* CdBeS2 [Pna21]: DFT-r2SCAN lowest principal piezoelectric d coefficient (E ∥ polar axis) -2.2 pC/N, k²_max (thickness-shear mode) 1.4 %, highest e31,f of a substrate-clamped film 0.30 C/m2, largest ratio of the squared effective piezoelectric coefficient e31,f to the absolute permittivity 1.1 GPa